Calculated properties

1. non-crystalline InGaZnO₄ formed by cooling at 270 kelvin per picosecond, Zn atom (neighbours O at 1.93, 1.96, 2.17 and 2.38 Å; H at 1.66 Å; nearest metal In at 2.65 Å; 1.66 Å from the defect) at an O vacancy holding one H (charge -1; as H on metal; the missing O was bonded to 1 In, 1 Ga and 1 Zn; nearest metals Zn at 1.6 Å, In at 2.0 Å, Ga at 2.5 Å, Zn at 3.1 Å and Zn at 3.5 Å): DFT (r2SCAN) (remark: such values missed their lab check; a learned potential made the glass; it may ionize in a larger cell; metals trap two of the electrons, and in HSE06 such forms are almost never as stable as charge +1; includes a lasting rearrangement of the glass) quadrupole coupling C_Q of ⁶⁷Zn 43.6 MHz, field-gradient asymmetry η 0.36